{"formula": "SiF4 adsorbed on Si-terminated NbSi2(10-12) precovered with 5.2 Cl per nm²", "case": "1.53 nm² cell", "xc": "RPBE//rev-vdW-DF2", "remark": "the same calculation in rev-vdW-DF2 missed its lab check on clean surfaces", "adsorption energy (negative if bound) [eV]": 0.15, "change in adsorption energy from the clean surface (positive if weaker) [eV]": 0.07}
{"formula": "AlN", "case": "nitrogen–scandium defect pair (N_i–Sc_Al), charge 0, spin 1/2, about Cs symmetry, nucleus: N with 4 Al at 1.87 to 1.90 Å, 2.74 Å from the atom with the most spin, mean of 2 alike", "xc": "r2SCAN on HSE06 geometries", "net spin on the atom (in its Voronoi cell) [electrons]": 0.040}
{"formula": "Ni(CO)4 on Al/Ni-terminated NiAl(110) with 12.8 preadsorbed Al atoms/nm²", "case": "A = 0.94 nm²", "xc": "optB88-vdW//rev-vdW-DF2", "remark": "the same calculation in rev-vdW-DF2 missed its lab check on clean surfaces; the surface itself rearranges; an adsorbed state may be short-lived; the clean surface was searched harder than the layer", "change in adsorption energy from the clean surface (positive if weaker) [eV]": 0.72}
{"formula": "HF2⁻-mediated Si–N bond breaking in the SiF3-N(SiH3)2 cluster model of silicon nitride in water", "case": "no additional explicit waters, 1 M etchant, associative pathway", "xc": "ωB97M-V/SMD//B3LYP-D4", "remark": "this method missed its lab check; with so few waters the separated reactants lie too high, so the etchant seems too reactive", "Gibbs energy of the reactant complex relative to the separated reactants (25 °C) [kJ/mol]": 26.4, "Gibbs energy of the first intermediate relative to the separated reactants (adduct, 25 °C) [kJ/mol]": -36.1, "Gibbs energy of the second transition state relative to the separated reactants (Si-F forms and H transfer, 25 °C) [kJ/mol]": 16.2, "Gibbs energy of the second intermediate relative to the separated reactants (adduct, 25 °C) [kJ/mol]": -84.7, "Gibbs energy of the third transition state relative to the separated reactants (Si-N breaks, 25 °C) [kJ/mol]": -72.8, "Gibbs energy of the product complex relative to the separated reactants (25 °C) [kJ/mol]": -84.2}
{"formula": "hydroxylated m-HfO2(-111) with 2.3 terminal OH, 2.3 bridging OH and 2.3 H2O per nm²", "case": "O atom (in C5HF6O2; bonded to C, and to Hf of the surface) of reacted hexafluoroacetylacetone (enol) (split into C5HF6O2 (on Hf) and H (on O)), surface concentration Γ = 0.76 nm⁻²", "xc": "r2SCAN+rVV10", "remark": "other products may be lower", "bond length O-C [Å]": 1.26, "bond length O-Hf (to the surface) [Å]": 2.27, "height above the adsorbate-free surface's top heavy atom [Å]": 0.4}
{"formula": "calcium- and silicon-codoped wurtzite Al0.67Sc0.33N, with 2.08% and 2.08% of cation sites occupied, respectively", "case": "fully relaxed, one Al30Sc16SiCaN48 SQS, uniform switching through the layered hexagonal (P6_3/mmc) structure", "xc": "HSE06 on r2SCAN+rVV10 geometries", "remark": "not checked against measurements", "switching barrier [meV per formula unit]": 91.5}
{"formula": "pristine Pt(111)", "case": "surface Pt atom (bonded to 9 Pt, and to Cl of the adsorbate; level with the adsorbate-free surface's top heavy atom; one of 4 alike) beside the adsorbed product of the step TaCl5 → TaCl4* + Cl*, surface concentration Γ = 0.94 nm⁻²", "xc": "RPBE ΔSCF on r2SCAN+rVV10 geometries", "remark": "its lab check passed, but had no case like this; the program warned about the relaxation's electronic state; the product may have lower forms", "core-level Pt 4f7/2 binding energy (from the Fermi level, calibrated to one measured line) [eV]": 70.97, "core-level Pt 4f7/2 binding-energy shift (relative to the substrate's own line) [eV]": -0.09}
{"formula": "GaSb", "case": "vanadium at the gallium position", "xc": "r2SCAN+rVV10", "Bader charge of the V atom (defect charge 0) [e]": 1.02, "Bader charge of the V atom (defect charge -1) [e]": 0.93}
{"formula": "quartz (SiO2)", "sg": "P3_221, No. 154", "case": "sulfur–carbon defect pair (SO–CO), +1 charge state, S = 1/2, symmetry close to C1", "xc": "HSE06", "net spin on all the C atoms [electrons]": 0.73, "net spin on all the O atoms [electrons]": 0.10, "net spin on all the S atoms [electrons]": 0.10, "net spin on all the Si atoms [electrons]": 0.07}
{"formula": "HfSiO4", "sg": "I4_1/amd, No. 141", "case": "silicon–aluminum defect pair (SiHf–AlSi), charge -2, C1 symmetry, atom: the defect's Al, with 4 O as neighbours", "xc": "r²SCAN", "single-atom (Einstein) wavenumber (stiffest axis, with all other atoms held) [cm-1]": 668, "single-atom (Einstein) wavenumber (middle axis, with all other atoms held) [cm-1]": 519, "single-atom (Einstein) wavenumber (softest axis, with all other atoms held) [cm-1]": 486}
{"formula": "a shorted capacitor of tetragonal (P4mm) PbTiO3 (001) between Ir(001) electrodes", "case": "16 cation planes thick, ending in TiO2 below and PbO above, fcc Ir strained to fit the film, abrupt single-domain model", "xc": "LDA on r2SCAN+rVV10 geometries", "remark": "not checked against measurements", "energy difference between the polarities (polarized up minus down) [J/m²]": -0.41}
{"formula": "monoclinic Ga2O3", "case": "lithium–beryllium defect pair (Li_i–Be_Ga), charge +1, spin 1/2, on the Ga site with 4 O at a mean 1.84 Å, about Cs symmetry, nucleus: O with 1 Li at 1.97 Å and 2 Ga at 2.07 to 2.08 Å, with the most spin", "xc": "HSE06", "isotropic ¹⁷O hyperfine coupling a [MHz]": -46.8, "axial ¹⁷O hyperfine coupling b (A∥ = a + 2b) [MHz]": -127, "quadrupole coupling eQVzz/h of ¹⁷O [MHz]": -15.0, "field-gradient asymmetry η": 0.03, "net spin on the atom (in its Voronoi cell) [electrons]": 0.850, "net s spin on the atom (in its PAW sphere) [electrons]": 0.012}